DFT results

ωB97M-V/SMD//B3LYP-D4 with no outer waters run on aqueous conversion of [Ta(C7H3NO4)(OH)3(H2O)] (pentagonal bipyramidal, singlet, ligand bound by 2 carboxyl O and 1 ring N) to [TaO(C7H3NO4)(OH)(H2O)] (octahedral, singlet, ligand bound by 2 carboxyl O and 1 ring N), balanced by liquid water; ligand, in any protonation state: dipicolinate (remark: not checked against measurements) finished: Gibbs energy change under standard-state conditions at 25 °C = 23.6 kJ mol⁻¹
CCSD(T)//ωB97X-D3(BJ) run on gaseous W(CO)2(N2), name: dicarbonyl(dinitrogen)tungsten (remark: not checked against measurements; a large triples correction) finished: adiabatic ionization energy = 7.60 eV
DFT-PBEsol run on rutile-phase TiO2 containing 1 Pb in place of Ti and 2 F in place of O per 8 formula units, lowest-energy config. found, stress = 0, s.g. Imm2, ideal-rutile axes a ≤ b (remark: the same calculation in r2SCAN+rVV10 missed its lab check; undoped rutile TiO2 comes out much too soft) finished: polar soft-mode frequency ω_SM along a = 201 cm⁻¹, b-axis soft-mode frequency = 201 cm⁻¹, soft-mode frequency along the c axis = 108 cm⁻¹, a-axis soft-mode contribution normalized to the a-axis ionic dielectric constant = 0.39, fraction of the b-axis ionic permittivity due to the soft mode = 0.39, ratio of the soft-mode dielectric strength to the ionic permittivity along c = 0.14
optB88-vdW//r2SCAN+rVV10 run on Si0.5Ge0.5(100)-2×1 surface with one hydrogen atom bonded to each end of every dimer, reaction Si-H* + SiH2Cl2 → Si-Cl* + SiH3Cl, 1.22 nm² of surface per supercell (remark: not checked against measurements; one random arrangement of the alloy) finished: reaction energy from the separated reactants to the adsorbed products = -0.36 eV, energy of the separated products relative to the separated reactants = -0.06 eV, energy of desorption of the volatile product = 0.30 eV
DFT-r2SCAN run on monoclinic hafnia, complex of substitutional zirconium on the hafnium site and the oxygen self-interstitial, q = +2 finished: net Bader charge of one oxygen atom located 2.9 Å from the center of the defect, for the lower-valued of 2 kinds of site there = -1.35 e, q_Bader(O) for one atom 2.9 Å from the defect center (higher of 2 distinct values at this distance) = -0.71 e, O Bader charge (one atom, 3.0 Å from the defect center) = -1.34 e, Hf Bader charge (one atom, 3.0 Å from the defect center) = 2.67 e, O Bader charge (one atom, 3.1 Å from the defect center) = -1.35 e, O Bader charge (one atom, 3.2 Å from the defect center) = -1.34 e
r2SCAN+rVV10 run on α-quartz SiO2(0001) with 9.7 geminal silanols per nm², etch step (*O)2Si(OH)2 + HF(g) + HF(g) → (*O)SiF(OH)2 + *OH + HF(g) (HF breaking the Si-O back bond, with a second HF as the proton's relay), 1.44 nm² cell finished: zero-point vibrational energy correction to the coadsorption energy of both reactants before reaction = 0.17 eV, ZPE(separated products) − ZPE(separated reactants) = 0.08 eV
DFT-HSE06 run on O vacancy with added H near the amorphous Al2O3/amorphous InGa3Zn2O8 interface, within non-crystalline InGa3Zn2O8, 0.8 Å from interface no. 2 (remark: one site in one model; shallow levels aren't counted; the passivant doesn't stay bonded at the defect; includes a wider rearrangement of the stack) finished: charge state stable throughout the band gap of amorphous InGa3Zn2O8 = 3 e
ωB97M-V//r2SCAN+rVV10 run on H-terminated 4H-SiC(000-1) with bilayer steps, reaction SiH2Cl2(g) + H* → SiH2Cl* + HCl(g) (exchange with a surface group; the two bonds swap partners) at a surface Si atom at a step's edge, slab model with a 2.62 nm² lateral cell (remark: not checked against measurements; a higher saddle may lie on the way) finished: surface reaction barrier from the adsorbed reactant, E_act = 2.81 eV, transition-state energy relative to the separated reactants = 2.37 eV, activation energy of the reverse reaction starting from the adsorbed products = 1.69 eV, overall energy barrier including desorption (largest rise from any state to a later one) = 2.81 eV
HSE06 ΔSCF on r2SCAN geometries run on monoclinic ZrO2 (space group P21/c), N on O's site next to interstitial H, charge +2, on the O site with 3 Zr at 2.05 to 2.16 Å, atom: O with 1 N at 1.48 Å and 3 Zr at 2.23 to 2.28 Å, 1.5 Å from the defect (remark: such values missed their lab check) finished: O 1s core-level shift relative to the same site in the perfect crystal = 2.94 eV, O 1s BE shift referenced to the mean over O sites in the pristine host = 2.69 eV
DFT-PBEsol run on bare Si(001)-2×1, band of the rock of SiH3 bonded to Ge (2 modes per cell) at the reacting site after the step SiH4(g) → SiH3* + H* (at neighbouring atoms of two dimers in one row (bare Si and bare Ge)), computational cell 2.4 nm² in area (remark: not checked against measurements; the product may have lower forms) finished: infrared band strength per cell for out-of-plane polarisation = 0.3 km/mol
DFT-r2SCAN run on non-crystalline In–Ga–Zn oxide with [In]:[Ga]:[Zn] = 10:1:1, O atom (bonded to 2 In and 1 Ga; 3.81 Å from the defect) at an O vacancy holding one H (charge +1; as H on metal; the missing O was bonded to 3 In; nearest metals In at 1.9 Å, In at 2.2 Å, In at 2.8 Å, In at 3.3 Å and In at 3.6 Å) (remark: not checked against measurements; a learned potential made the glass; without the cell's charged background, about 0.2 eV higher per unit of positive charge; with the core hole its sign may differ) finished: initial-state chemical shift of the O 1s binding energy from its mean in the defect-free film = -0.38 eV, initial-state contribution to the O 1s binding energy shift, referenced to the same atom with no defect present = 0.11 eV
rev-vdW-DF2 run on CH3CH2OH* dissociation to CH3CH2O* and H* on the Ru(0001) surface at a Cp precoverage of 1.9 nm⁻², slab area 1.59 × 10⁻¹⁴ cm² per cell finished: oxygen-hydrogen distance in the activated complex (bond being broken) = 1.40 Å, ν_imag of the transition state (magnitude, slab frozen) = 1195 cm⁻¹, Q_ads^TS (Bader, net) = -0.40 e, ZPE(TS) − ZPE(reactant state) = -0.24 eV
r2SCAN ΔSCF on r2SCAN+rVV10 geometries run on bare Cu(111), F atom (in FN; bonded to N) of reacted NF3 (split into FN (on Cu) and 2 × F (on Cu)), coverage 1.14 per nm² (remark: its lab check passed, but had no case like this; other products may be lower) finished: F 1s binding energy (referenced to the Fermi level, calibrated to one measured line) = 684.16 eV
HISS run on interstitial O2 molecule in a-InGaZnO of composition In:Ga:Zn = 1:1:4, adjacent to a void, where the 0 charge state is a spin-triplet O2 molecule with one O coordinated to no cation and the other to Zn at 2.30 Å, Fermi energy at the conduction band edge, with respect to gaseous O2 (remark: a learned potential made the glass; not checked against measurements, and a related check on crystals missed; without dispersion; one site in one model) finished: E^f (q = -1) = -0.01 eV
r2SCAN+rVV10//rev-vdW-DF2 run on WO2(CH3)Cl adsorbate on W(110) (remark: the same calculation in rev-vdW-DF2 missed its lab check; some starts fell apart, so it may be short-lived) finished: formation energy with W(s), CH4(g), HCl(g), H2O(g) and H2(g) as reference species = -3.56 eV
rev-vdW-DF2 run on reaction MoF6* + Si* → MoF5* + SiF* on Si-terminated tetragonal MoSi2(112) (remark: this method puts whole depositions too far uphill; the surface itself rearranges) finished: reaction energy with each species adsorbed separately = -0.57 eV
DFT-r2SCAN run on (110)-twinned MnP-type NiSi with Ni replaced by Mo at the twin boundary, solute coverage 1.47 atoms/nm² finished: minimum Mo-Si distance = 2.39 Å, minimum Mo-Ni distance = 2.62 Å, net Bader charge of the Mo solute atom = 0.21 e, additional expansion perpendicular to the boundary plane vs. the clean boundary = 0.07 Å
r2SCAN+rVV10 run on freestanding (101)-oriented Hf0.5Zr0.5O2 thin film 8 cation layers thick, cut from the ferroelectric orthorhombic Pca2_1 phase, polar c axis, alternating Hf/Zr planes, 2 × (O → 2 F) per 37 Å² surface cell on each side (remark: not checked against measurements; it may have no barrier to the lower form; only metastable; the k-mesh can miss a band edge) finished: bulk-referenced electron affinity (positive polarization face) = 3.45 eV, bulk-referenced electron affinity (negative polarization face) = 5.26 eV
r2SCAN-D4//ωB97X-D3(BJ) run on the gas-phase ion-pair formation e⁻ + IrO(OH)2 → Ir(OH)2⁺ + O⁻ + e⁻ (remark: not checked against measurements; includes a large, rough spin-orbit shift) finished: E_th (thermochemical, 0 K) = 12.28 eV
ωB97M(2)//PBE0-D3(BJ) run on gas-phase reaction Ir(MeCp)(chd) → IrH(chd) + cyclo[C(CH2)CHCHCHCH], chd: 1,3-cyclohexadiene (remark: not checked against measurements) finished: heat of reaction, ΔH, at 298 K = 402.0 kJ mol⁻¹
r2SCAN-D4//ωB97X-D3(BJ) run on gas-phase dissociative ionization e⁻ + GePhCl3 → GeCl3 + Ph⁺ + 2 e⁻ (remark: not checked against measurements) finished: E_th (thermochemical, 0 K) = 11.65 eV
DD-PBE0 run on nitrogen incorporated in place of oxygen in an amorphous oxide of In, Ga and Zn in the atomic ratio 1:4:1, at the oxygen site bound to gallium at 1.81 and 1.91 Å and to indium at 2.12 Å before defect formation (remark: a learned potential made the glass; not checked against measurements, and a related check on crystals missed; one site in one model) finished: V_O filling energy per ½N2 (charge 0 vacant, -1 occupied, ε_F at the CBM, negative if energy is released) = -1.04 eV, V_O filling energy per ½N2 (charge +2 vacant, -1 occupied, ε_F at the CBM, negative if energy is released) = -1.16 eV
LAK on r2SCAN geometries run on amorphous InGaZnO4 (cooled at 270 K/ps), In atom (bonded to 6 O; 2.55 Å from the defect) at interstitial H (charge -1; as a hydroxyl; nearest metals In at 2.5 Å, In at 2.5 Å, In at 2.8 Å, Zn at 2.8 Å and In at 3.0 Å) (remark: such values missed their lab check, which had only other elements; a learned potential made the glass; metals trap two of the electrons, and in HSE06 such forms are almost never as stable as charge +1) finished: nuclear quadrupole interaction constant C_Q(¹¹⁵In) = -183 MHz
r2SCAN+rVV10 run on monoclinic (P21/c) ZrO2 with La on 6.25% of the cation sites and Nb on 6.25% of the cation sites, clamped to the polar phase's (001) plane at -2% biaxial strain, in its own lowest orientation, one quasi-random Zr28La2Nb2O64 cell finished: crystallographic density = 5.987 g/cm³, effective IR-active phonon frequency = 337 cm⁻¹